First-principles data

Task: estimate the DFT-HSE06 result for C on O's site in hexagonal La2O3 [P-3m1] (charge 0, spin 1, on the O site with 6 La at a mean 2.73 Å, about C2h symmetry, nucleus: La with 6 O at 2.34 to 2.74 Å and 1 C at 2.80 Å, 2.8 Å from the atom with the most spin, mean of 2 alike) (remark: the isotropic part lacks core polarization).
Answer: isotropic ¹³⁹La hyperfine coupling a 11.1 MHz and axial ¹³⁹La hyperfine coupling b (A∥ = a + 2b) 7.37 MHz